First-principles data

We ran DFT (PBEsol) on S segregated to a substitutional site at the Σ5 (210)[001] STGB in fcc Cu (one S atom per 0.14 nm² of GB area, tension normal to the GB at 0 K, lateral lattice parameters fixed, 30-site bicrystal, minimum width 3.6 Å, GB spacing 12 Å) (remark: not checked against measurements) and found that its last normal stress before it first gives way is 7.5 GPa.
We ran RPBE on interstitial B at the Σ9 (221)[1-10] symmetric tilt grain boundary in CsCl-type NiAl (one B atom per 0.25 nm² of GB area, tension normal to the GB at 0 K, lateral lattice parameters fixed, 56-site bicrystal, minimum width 4.0 Å, GB spacing 14 Å) (remark: not checked against measurements; a lower structure of the boundary may exist) and found that its last normal stress before it first gives way is 14.8 GPa.